Ti replacing Ta in hexagonal TaSi$_2$ in P6$_2$22 (rich limits set by the pure elements or spontaneous vacancies, ignoring other compounds) was studied in optB86b-vdW on r2SCAN geometries (remark: not checked against measurements), where its solution energy (Ta-rich, Ti from bulk Ti) equals -0.44 eV and its solution energy (Si-rich, Ti from bulk Ti) equals -1.80 eV.
an O vacancy in amorphous In-Ga-Zn oxide (In:Ga:Zn = 1:3:2) was studied in DFT-HSE06 (remark: a learned potential made the glass; not checked against measurements), where its standard deviation over sites of the lowest single-hop barrier (charge +2, the vacancy moves) equals 0.35 eV.
Within ωB97X-D3(BJ), gaseous Mo(NtBu)H2⁺ (doublet, cation of: (tert-butylimido)dihydridomolybdenum) is found to have a Hirshfeld charge on the Mo atom of 0.92 e, a Hirshfeld charge on the tert-butylimido ligand of 0.21 e, a Hirshfeld charge on each lone H on the central Mo of -0.06 e, a Hirshfeld spin population on the Mo atom of 1.08, a Hirshfeld spin population on the tert-butylimido ligand of -0.11 and a Hirshfeld spin population on each lone H on the central Mo of 0.01.
Lu replacing Hf in ferroelectric orthorhombic HfO$_2$ (net spin 1 μB at charge 0 and 0 μB at charge -1) was studied in DD-r2SCAN (remark: the same atoms are lower as another defect; from an extrapolated curve; such values missed their lab check), where its relaxation energy (charge 0, from the geometry of charge -1) equals 1.08 eV and its Huang Rhys factor (charge 0, from the geometry of charge -1) equals 34.
Within RPBE + Boltzmann transport, ScNi in Pm-3m (remark: the same calculation in r2SCAN missed its lab check) is found to have a phonon-limited resistivity at 295 K of 8.42 μΩ cm, a phonon-limited resistivity at 373 K of 10.8 μΩ cm and a phonon-limited resistivity at 673 K of 19.7 μΩ cm.
Within ωB97M-V//ωB97X-D3(BJ), the gas-phase dissociation MoH2Cl⁻ → MoH2⁻ + Cl (remark: not checked against measurements) is found to have a dissociation energy at 0 K of 4.92 eV.
Within PBEsol + Boltzmann transport with a constant mean free path, hexagonal Hf$_6$NiSb$_2$ in P-62m (r2SCAN structure) (remark: not checked against measurements) is found to have a transverse orbital magnetoresistance Δρ/ρ (averaged over three axes, with field times mean free path at 100 T nm) of 0.88 %, a transverse orbital magnetoresistance Δρ/ρ (averaged over three axes, with field times mean free path at 1000 T nm) of 31 %, a longitudinal orbital magnetoresistance Δρ/ρ (averaged over three axes, with field times mean free path at 100 T nm) of 0.46 % and a longitudinal orbital magnetoresistance Δρ/ρ (averaged over three axes, with field times mean free path at 1000 T nm) of 18 %.
Within DFT-PBEsol, the band of the As-H stretch of AsH2 bonded to Ge (the higher in wavenumber of 2 such; one mode per cell) at the reacting site after the step AsH3(g) → AsH2* + H* (at neighbouring atoms of two dimers in one row (bare Ge and bare Ge)) on clean Si(001)-2×1 (2.4 nm² cell) (remark: the product may have lower forms) is found to have a harmonic wavenumber of 2071 cm-1.
Within PBEsol + Landauer transport, the Ti-doped Σ19 (116)[1-10] symmetric tilt grain boundary of bcc Mo (substituting for Mo, 1.63 solute atoms per nm²) (remark: the same calculation in r2SCAN missed its lab check on pure metals' clean boundaries; may not be converged) is found to have a specific resistance added to the clean boundary's of -0.013 fΩ m², a specific resistance of 0.807 fΩ m², a mean electron reflection probability of 50.6 % and a Landauer conductance per area of 0.6277 ×10¹⁵ S/m².
substitutional Cl on the O site in amorphous Ga-Zn-O (Ga:Zn = 1:5) (at an O site originally bonded to Zn at 1.96 Å, Zn at 2.00 Å, Zn at 2.02 Å, Zn at 2.03 Å, Fermi level at the conduction band minimum, against ½Cl2 and ½O2) was studied in DFT-r2SCAN (remark: a learned potential made the glass; not checked against measurements; one site in one model; in a larger cell the conduction band may take its electrons; the ion has left its site, so it's more like an interstitial near a neutral vacancy), where its formation energy (charge -1) equals 3.38 eV.
Within DFT-PBEsol, Si-alloyed SrTiO$_3$ perovskite with 1 Si on the Ti sublattice per 8 formula units (stress-free, space group R-3, pseudocubic axes a ≤ b ≤ c, single domain at 0 K and fixed strain) (remark: the same calculation in r2SCAN+rVV10 missed its lab check; a very soft mode makes the permittivity uncertain along one axis; functionals disagree over twofold along one direction; omits the quantum motion that keeps real SrTiO3 non-polar) is found to have a lowest principal static permittivity of 590, a middle principal static permittivity of 590 and a highest principal static permittivity of 840.
Within ωB97X-D3(BJ), the transition state of the gas-phase protolysis Al(CH3CH(CH3)O)(CH3)2 + HCOOH → Al(CH3CH(CH3)O)(HCOO)(CH3) + CH4 (singlet path) is found to have a H-C distance (forming bond) of 1.50 Å and a H-C Mayer bond order (forming bond) of 0.38.